| crystal | space group | functional | mean density of states in a window of roughly ±0.2 eV centred on E_F [states/eV per atom] |
|---|---|---|---|
| IrO6Ru2 | P-3m1 | hybrid DFT (HSE06) | 0.233 |